DFT results

bare bixbyite In2O3(111), O atom (bonded to C, and to In of the surface; accepting an H bond from O) of intact adsorbed hexafluoroacetylacetone (enol), coverage 0.56 per nm²; HSE06 ΔSCF on r2SCAN+rVV10 geometries (remark: its lab check passed, but had no case like this); EB(O 1s) (adsorbate-free surface E_vac = 0, calibrated to one experimental line) 536.67 eV; binding energy offset of the oxygen 1s photoemission peak from the substrate's own peak 1.77 eV
pristine (-111) facet of m-ZrO2, O atom (in C3H9OSi; bonded to Si, and to Zr of the surface) of reacted SiMe3(OH) (split into C3H9OSi (on Zr) and H (on O)), surface coverage 0.75 nm⁻²; PBEsol ΔSCF on r2SCAN+rVV10 geometries (remark: its lab check passed, but had no case like this; other products may be lower); EB(O 1s) (adsorbate-free surface E_vac = 0, calibrated to one experimental line) 535.27 eV; binding energy offset of the oxygen 1s photoemission peak from the substrate's own peak -0.07 eV
clean Cu(111), O atom (bonded to C and Si; one of 3 alike) of intact adsorbed (3-aminopropyl)triethoxysilane, surface coverage 0.67 nm⁻²; PBEsol ΔSCF on r2SCAN+rVV10 geometries (remark: its lab check passed, but had no case like this; the hole is probably overscreened in this small cell); EB(O 1s) (EF = 0, calibrated to one experimental line) 532.22 eV
α-cristobalite SiO2(101) slab with single (Q3) silanols at a coverage of 4.9 nm⁻², surface O atom (bonded to Si, and to Cu of the adsorbate; 0.2 Å below the adsorbate-free surface's top heavy atom) beside the adsorbed product of the step O-H* + Cu(hfac)2 → O-Cu(hfac)* + Hhfac, surface coverage 0.61 nm⁻²; PBEsol ΔSCF on r2SCAN+rVV10 geometries (remark: its lab check passed, but had no case like this; the product may have lower forms); EB(O 1s) (adsorbate-free surface E_vac = 0, calibrated to one experimental line) 536.38 eV; binding energy offset of the oxygen 1s photoemission peak from the substrate's own peak -1.56 eV
clean Ta(110), O atom (in CO; bonded to C, and to 2 Ta of the surface) of the adsorbed product of the step Mo(CO)6 → Mo(CO)5* + CO*, surface coverage 0.81 nm⁻²; r2SCAN ΔSCF on r2SCAN+rVV10 geometries (remark: its lab check passed, but had no case like this; the product may have lower forms); EB(O 1s) (EF = 0, calibrated to one experimental line) 531.65 eV
non-crystalline InGaZnO4 carrying 6.9 OH per nm² of surface, surface O atom (bonded to Ga, and to Mo of the adsorbate; 1.3 Å below the adsorbate-free surface's top heavy atom; one of 2 alike) beside the adsorbed product of the step O-H* + O-MoF5* → (O)2MoF4* + HF (earlier: MoF6 binds at O-H and loses F as HF), surface coverage 0.86 nm⁻²; HSE06 ΔSCF on r2SCAN+rVV10 geometries (remark: its lab check passed, but had no case like this; one small patch, and a learned potential made the glass; the surface is metastable, as it has a lower form; the product may have lower forms; less sure, as electrons probably drifted into a level that the hole pulls down); EB(O 1s) (adsorbate-free surface E_vac = 0, calibrated to one experimental line) 536.56 eV; binding energy offset of the oxygen 1s photoemission peak from the substrate's own peak 2.03 eV
hydroxylated m-HfO2(-111) with terminal and bridging OH coverages of 2.3 and 2.3 nm⁻², surface O atom (bonded to 2 H and Hf; donating an H bond to Cl; 0.4 Å above the adsorbate-free surface's top heavy atom) beside intact adsorbed NbCl5, surface coverage 0.76 nm⁻²; HSE06 ΔSCF on r2SCAN+rVV10 geometries (remark: its lab check passed, but had no case like this; a bond of the surface opens); EB(O 1s) (adsorbate-free surface E_vac = 0, calibrated to one experimental line) 538.88 eV; binding energy offset of the oxygen 1s photoemission peak from the substrate's own peak 3.68 eV
clean GaN(10-10) surface, O atom (bonded to C, and to Ga of the surface; one of 2 alike) of intact adsorbed CO2, surface coverage 1.01 nm⁻²; r2SCAN ΔSCF on r2SCAN+rVV10 geometries (remark: its lab check passed, but had no case like this); EB(O 1s) (adsorbate-free surface E_vac = 0, calibrated to one experimental line) 536.53 eV
hydroxylated (0001) surface of hexagonal La2O3 with 10.0 OH groups per nm², surface O atom (bonded to 5 La; 3.3 Å below the adsorbate-free surface's top heavy atom) beside reacted XeF2 (split into Xe (with no bond to the surface) and 2 × F (on La)), surface coverage 0.83 nm⁻²; HSE06 ΔSCF on r2SCAN+rVV10 geometries (remark: its lab check passed, but had no case like this; one of several forms of this termination; the surface is metastable, as it has a lower form; other products may be lower; a little less sure, as it converged slowly); EB(O 1s) (adsorbate-free surface E_vac = 0, calibrated to one experimental line) 531.73 eV
a-Al2O3 (7.2 F/nm²), O atom (bonded to C, and to Al of the surface) of intact adsorbed hexafluoroacetylacetone (enol), surface coverage 0.90 nm⁻²; r2SCAN ΔSCF on r2SCAN+rVV10 geometries (remark: its lab check passed, but had no case like this; one small patch, and a learned potential made the glass; the surface is metastable, as it has a lower form); EB(O 1s) (adsorbate-free surface E_vac = 0, calibrated to one experimental line) 539.35 eV; binding energy offset of the oxygen 1s photoemission peak from the substrate's own peak 1.63 eV; initial-state component of the O 1s binding energy shift with respect to the substrate line 1.44 eV; screening component of the substrate-referenced oxygen 1s binding-energy shift 0.19 eV
hydroxylated wurtzite ZnO(10-10) with 3.0 terminal OH, 3.0 bridging OH and 3.0 H2O per nm², O atom (in C5HF6O2; bonded to C, and to Zn of the surface) of reacted hexafluoroacetylacetone (enol) (split into C5HF6O2 (on Zn) and H (on O)), surface coverage 0.75 nm⁻²; HSE06 ΔSCF on r2SCAN+rVV10 geometries (remark: its lab check passed, but had no case like this; other products may be lower); EB(O 1s) (adsorbate-free surface E_vac = 0, calibrated to one experimental line) 536.62 eV; binding energy offset of the oxygen 1s photoemission peak from the substrate's own peak 1.67 eV
β-Si3N4(0001) (6.0 NH2/nm², 6.0 NH/nm²), O atom (in a molecule with no bond to the surface; bonded to C; one of 6 alike) of intact adsorbed dicobalt hexacarbonyl tert-butylacetylene, surface coverage 0.67 nm⁻²; HSE06 ΔSCF on r2SCAN+rVV10 geometries (remark: its lab check passed, but had no case like this; less sure, as electrons probably drifted into a level that the hole pulls down); EB(O 1s) (adsorbate-free surface E_vac = 0, calibrated to one experimental line) 538.53 eV
non-crystalline Ta2O5 carrying 4.7 OH per nm² of surface, surface O atom (bonded to 2 Ta, and to Ti of the adsorbate; 1.8 Å below the adsorbate-free surface's top heavy atom) beside the adsorbed product of the step O-H* + Ti(OiPr)4 → O-Ti(OiPr)3* + iPrOH, surface coverage 0.79 nm⁻²; PBEsol ΔSCF on r2SCAN+rVV10 geometries (remark: its lab check passed, but had no case like this; one small patch, and a learned potential made the glass; the surface is metastable, as it has a lower form; the product may have lower forms); EB(O 1s) (adsorbate-free surface E_vac = 0, calibrated to one experimental line) 535.03 eV; binding energy offset of the oxygen 1s photoemission peak from the substrate's own peak -0.31 eV
hydroxylated rutile SnO2(110) with terminal OH groups at 4.7 per nm² and bridging OH groups at 4.7 per nm², surface O atom (bonded to H and Sn, and to Ga of the adsorbate; 0.1 Å above the adsorbate-free surface's top heavy atom; one of 2 alike) beside the adsorbed product of the step O-H* + O-GaEt2* → (O)2GaEt* + C2H6 (earlier: GaEt3 binds at O-H and loses Et as C2H6), surface coverage 0.78 nm⁻²; PBEsol ΔSCF on r2SCAN+rVV10 geometries (remark: its lab check passed, but had no case like this; the product may have lower forms); EB(O 1s) (adsorbate-free surface E_vac = 0, calibrated to one experimental line) 537.27 eV; binding energy offset of the oxygen 1s photoemission peak from the substrate's own peak 1.33 eV
chlorine-passivated Si0.5Ge0.5(100)-2×1 surface (one Cl on each dimer atom), O atom (bonded to O, and to Si of the surface; O-O 1.51 Å, O-surface Si 1.76 Å) of intact adsorbed O2, surface coverage 0.82 nm⁻²; r2SCAN ΔSCF on r2SCAN+rVV10 geometries (remark: one random arrangement of the alloy; at best metastable, as a reacted form is lower; a bond of the surface opens; less sure, as electrons probably drifted into a level that the hole pulls down); EB(O 1s) (adsorbate-free surface E_vac = 0, calibrated to one experimental line) 536.92 eV
amorphous HfO2 sandwiched between TiN(001) electrodes, O atom (bonded to 2 Hf at 1.92 to 2.01 Å with an angle of 130°; 2.6 Å from the defect's centre; 4.2 Å into the amorphous HfO2 from the electrode's outer plane) at F on O's site (2.0 Å into the amorphous HfO2 from the electrode's outer plane) in a stack; r2SCAN ΔSCF (remark: atoms' shifts narrowly missed their lab check; one small model of the interface; the stack has a lower, rebuilt form; the oxide's binding energies are probably too high); O 1s core-electron binding energy (CEBE) from the Fermi level, with one-line calibration to experiment 530.93 eV
hydroxylated anatase TiO2 (001) facet with 4.7 singly coordinated OH groups per nm², surface O atom (bonded to H and 2 Ti; donating an H bond to O; 1.2 Å below the adsorbate-free surface's top heavy atom; one of 2 alike) beside the adsorbed product of the step O-H* + Zr(NMe2)4 → O-Zr(NMe2)3* + HNMe2, surface coverage 0.78 nm⁻²; r2SCAN ΔSCF on r2SCAN+rVV10 geometries (remark: its lab check passed, but had no case like this; the real surface's full reconstruction is left out; the product may have lower forms); EB(O 1s) (adsorbate-free surface E_vac = 0, calibrated to one experimental line) 536.62 eV; binding energy offset of the oxygen 1s photoemission peak from the substrate's own peak 0.97 eV; initial-state component of the O 1s binding energy shift with respect to the substrate line 0.05 eV; screening component of the substrate-referenced oxygen 1s binding-energy shift 0.92 eV
bare (010) β-Ga2O3, surface O atom (bonded to H and 2 Ga; 0.1 Å below the adsorbate-free surface's top heavy atom) beside reacted H2S (split into SH (on Ga) and H (on O)), surface coverage 0.73 nm⁻²; PBEsol ΔSCF on r2SCAN+rVV10 geometries (remark: its lab check passed, but had no case like this; the surface is metastable, as it has a lower form; other products may be lower); EB(O 1s) (adsorbate-free surface E_vac = 0, calibrated to one experimental line) 538.46 eV; binding energy offset of the oxygen 1s photoemission peak from the substrate's own peak 2.04 eV
amorphous HfO2 sandwiched between Ti3AlC(001) electrodes, O atom (bonded to 1 Ti at 1.95 Å and 3 Hf at 2.03 to 2.70 Å; 2.8 Å from the defect's centre; 1.9 Å into the amorphous HfO2 from the electrode's outer plane) at interstitial N (0.3 Å outside the electrode's outer plane) in a stack; r2SCAN ΔSCF (remark: atoms' shifts narrowly missed their lab check; one small model of the interface; the stack's own moments are left out; the oxide's binding energies are probably too high); O 1s core-electron binding energy (CEBE) from the Fermi level, with one-line calibration to experiment 531.20 eV
clean TiN(100) surface, O atom (in C4H10O3P; bonded to P, and to Ti of the surface; one of 2 alike) of reacted BuPO3H2 (split into C4H10O3P (on Ti) and H (on Ti)), surface coverage 0.56 nm⁻²; RPBE ΔSCF on r2SCAN+rVV10 geometries (remark: its lab check passed, but had no case like this; other products may be lower); EB(O 1s) (EF = 0, calibrated to one experimental line) 531.39 eV
surface-hydroxylated bixbyite-structured Y2O3(111) bearing 3.1 bridge-bonded OH per nm², O atom (in C5H7O2; bonded to C, and to 2 Y of the surface) of reacted acetylacetone (enol) (split into C5H7O2 (on Y) and H (on O)), surface coverage 0.52 nm⁻²; PBEsol ΔSCF on r2SCAN+rVV10 geometries (remark: its lab check passed, but had no case like this; other products may be lower); EB(O 1s) (adsorbate-free surface E_vac = 0, calibrated to one experimental line) 535.81 eV; binding energy offset of the oxygen 1s photoemission peak from the substrate's own peak 2.66 eV
4H-SiC(0001) surface whose top silicon atoms each carry one chemisorbed OH, surface O atom (bonded to Si, and to Ti of the adsorbate; level with the adsorbate-free surface's top heavy atom) beside the adsorbed product of the step O-H* + Ti(NMe2)4 → O-Ti(NMe2)3* + HNMe2, surface coverage 1.02 nm⁻²; HSE06 ΔSCF on r2SCAN+rVV10 geometries (remark: its lab check passed, but had no case like this; an idealized termination; the product may have lower forms); EB(O 1s) (adsorbate-free surface E_vac = 0, calibrated to one experimental line) 535.09 eV
Si(100)-(2×1):H,OH with one of each on every dimer and all OH along the same edge of the row, surface O atom (bonded to H and Si, and to Al of the adsorbate; donating an H bond to O; level with the adsorbate-free surface's top heavy atom) beside intact adsorbed AlMeCl2, surface coverage 0.85 nm⁻²; r2SCAN ΔSCF on r2SCAN+rVV10 geometries (remark: its lab check passed, but had no case like this; the surface is metastable, as it has a lower form); EB(O 1s) (adsorbate-free surface E_vac = 0, calibrated to one experimental line) 537.75 eV